crystal; case; functional; remark; result
dissociation of adsorbed CH3CH(CH3)NCHCH3 into CH3CH(CH3)NCCH3* and H* on Al-terminated NiAl(100); -; rev-vdW-DF2; this method missed its lab check; "reaction barrier measured from the adsorbed reactant 0.48 eV; transition-state energy relative to the gas-phase reactant -1.95 eV"
O diffusing outward at the Ir(100) surface; θ_O = 1.7 nm⁻², IS: lowest subsurface minimum at depth ≤ 2.15 Å, FS: lowest on-surface minimum; RPBE on rescaled rev-vdW-DF2 geometries; "the same calculation in rev-vdW-DF2 missed its lab check; the real surface reconstructs, unlike this one"; overall activation barrier Ea (not ZPE-corrected) 0.06 eV
4H-SiC(0001), with one H on each top Si atom; reaction Si-H* + WF6 → Si-WF5* + HF (ligand exchange on a hydrogen-ended surface), 0.98 nm² cell; RPBE//r2SCAN+rVV10; "not checked against measurements; a lower path may exist; on the hexagonally stacked one of this polytype's two terraces"; "Ea (from the adsorbed state) 3.55 eV; barrier height measured from the separated reactants 3.66 eV; Ea,rev (from adsorbed products) 0.25 eV; overall Ea (max. rise from any state to a later state, incl. desorption) 3.66 eV"
an O vacancy near the interface of amorphous Al2O3 on β-Ga2O3(-201); 3.3 Å into the β-Ga2O3 from interface 1, at a site bonded to 3 Ga; TASK; "one site in one model; shallow levels aren't counted"; "thermodynamically stable charge state with Fermi level at the valence band edge of β-Ga2O3 2 e; ground-state charge q at the n-type limit (EF = CBM) of β-Ga2O3 0.00 e"